DFT results

bare Cu(111), reaction Hf(OiPr)4 → C12H27HfO4* + H* (by C-H scission; Hf(OiPr)4 = tetraisopropoxohafnium) at a full inhibitor layer of acetic acid (bound by AcOH → C2H3O2* + ½ H2; 6.7 per nm²), less one molecule per cell,, 1.48 nm² cell, gas at 10 Pa
functional: transition-state theory on optB88-vdW//r2SCAN+rVV10
remark: not checked against measurements; the inhibitors move aside, over an unknown barrier; with estimated vibrations
kB T² d ln k/dT for the reaction from the adsorbed state at 250 °C: 0.70 eV
common logarithm of the forward reaction rate coefficient (per second, from the adsorbed state) at 250 °C: 5.8
log kb (base 10, backward reaction, s⁻¹) at 250 °C: 6.8
log10 of the fraction of impinging molecules that react at 250 °C: -4.3

dimerized Si(100)-(2×1) slab bearing one NH2 per dimer along one side of the row and one H per dimer along the other, reaction N-H* + Hf(NEtMe)4 → N-Hf(NEtMe)3* + HNEtMe (Hf(NEtMe)4 = tetrakis(ethylmethylamido)hafnium), 1.18 nm² surface unit cell, gas-phase pressure of 10 Pa
functional: transition-state theory on rev-vdW-DF2//r2SCAN+rVV10
remark: this method missed its lab check on sticking probabilities; crowded by its periodic images
kB T² d ln k/dT for the reaction from the adsorbed state at 250 °C: 0.22 eV
common logarithm of the forward reaction rate coefficient (per second, from the adsorbed state) at 250 °C: 10.0
log kb (base 10, backward reaction, s⁻¹) at 250 °C: 9.1
log10 of the fraction of impinging molecules that react at 250 °C: -3.9

a-SiO2 (4.1 OH/nm²), reaction O-H* + Ni(dmap)2 → O-Ni(dmap)* + Hdmap (Ni(dmap)2 = bis(1-dimethylamino-2-propoxo)nickel), 1.45 nm² surface unit cell, gas-phase pressure of 10 Pa
functional: transition-state theory on rev-vdW-DF2//r2SCAN+rVV10
remark: this method missed its lab check on sticking probabilities; a spin crossing wasn't calculated; a structure isn't fully relaxed; an unconfirmed saddle; its electronic state is in doubt; one patch of a glass that a learned potential made; the path was followed in a higher electronic state; the slab has a lower form; with estimated vibrations
kB T² d ln k/dT for the reaction from the adsorbed state at 250 °C: 0.57 eV
common logarithm of the forward reaction rate coefficient (per second, from the adsorbed state) at 250 °C: 4.3
log kb (base 10, backward reaction, s⁻¹) at 250 °C: 11.7
log10 of the fraction of impinging molecules that react at 250 °C: -0.1

OH-covered wurtzite CoO(0001) (5.7 bridging OH/nm²) as a model for the native oxide on Co, reaction C3H9OSi* + H2O → C3H10OSi + OH* at a full inhibitor layer of (dimethylamino)trimethylsilane (bound by SiMe3(NMe2) + H* → SiC3H9* + C2H7N; 2.8 per nm²), 1.40 nm² surface unit cell, gas-phase pressure of 10 Pa
functional: transition-state theory on HSE06-D3(BJ)//r2SCAN+rVV10
remark: r2SCAN+rVV10 missed its lab check on layers' densities and losses; a higher saddle may lie on the way; includes a rearrangement of the surface; the saddle may be that of another motion; the top comes before the co-reactant splits
kB T² d ln k/dT for the reaction from the adsorbed state at 250 °C: 0.83 eV
common logarithm of the forward reaction rate coefficient (per second, from the adsorbed state) at 250 °C: 4.8